DFT results

crystal	symmetry	system	functional	remark	result
Ca₂H₅Ir	I4mm	-	DFT (LDA)	-	hole mass (harmonic mean over directions) 0.981 m_e
AlAuNiZr	P3̄m1	-	DFT (LDA)	-	formation energy -0.66 eV per atom
HfSe₆TiZr	P3m1	on the lattice of HfZrTiS6	rVV10	-	density of states within about 0.2 eV of the Fermi level 0.222 states/eV per atom
Mo₂P₃	P6̄m2	+2.25% biaxial strain in the (0001) plane	HISS	-	density of states within about 0.2 eV of the Fermi level 0.125 states/eV per atom; energy relative to the unstrained cell 15.51 meV/atom; mean in-plane stress, positive in tension 7.134 GPa
Al₂B₆Ga	R3̄m	-	r2SCAN-L	-	formation energy 0.15 eV per atom
palladium diselenide	P2₁/c	-	PBEsol+DMFT	-	largest lasting moment of a d shell in the paramagnet 0.016 μB; largest instantaneous moment of a d shell 0.840 μB; mass enhancement of the quasiparticles 1.051
WAg2Cu	Pmmm	-	optB88-vdW	-	density of states within about 0.2 eV of the Fermi level 0.629 states/eV per atom; mean Fermi velocity 3.821 10⁵ m/s
TaIrCoNi	I-4m2	-	MACE-MPA-0 (machine-learned potential)	-	shear modulus (Hill average) 105.6 GPa; Young's modulus (Hill average) 277.1 GPa; elastic constant C11 338.1 GPa; elastic constant C12 208.7 GPa; elastic constant C13 190.6 GPa; elastic constant C33 359.1 GPa
ZnGeO3	Amm2	+1.6% uniaxial strain along [010]	r2SCAN+D3(BJ)-ATM	-	lowest optical phonon at the zone centre (negative if imaginary) 64.75 cm⁻¹; mean electronic relative permittivity 3.130; long-wavelength refractive index (mean over directions) 1.769
ordered PbS₀.₄Se₀.₆	I4/mmm	+3% biaxial strain in the (001) plane	DSH+SOC	-	calculated smallest direct gap 0.343 eV
Au₃InSc₄	R3̄m	-	DFT (r2SCAN)	-	lowest optical phonon at the zone centre (negative if imaginary) 20.53 cm⁻¹
Be₄OSe₃	Amm2	-	DFT-PBEsol	doubtful	mean electronic relative permittivity 5.827; long-wavelength refractive index (mean over directions) 2.414
AlCaIr₂Ta	I4̄m2	on the lattice of CaZrIr2Al	DFT (r2SCAN)	-	resistivity from phonons at 300 K (in the basal plane) 48.69 μΩ cm; resistivity from phonons at 300 K (along c) 41.54 μΩ cm; electron-phonon coupling constant λ 0.505; electrons' mean free path at 300 K 3.716 nm
ordered Sn₀.₁₂₅Si₀.₈₇₅	Amm2	-	hybrid DFT (HSE06)	-	calculated smallest direct gap 0.910 eV
CoSbZn	F4̄3m	-	MACE-MPA-0 (machine-learned potential)	-	formation energy -0.06 eV per atom
FePtRhV	Pmmm	+0.5% uniaxial strain along [001]	PBEsol+DMFT	-	calculated band gap 0.00 eV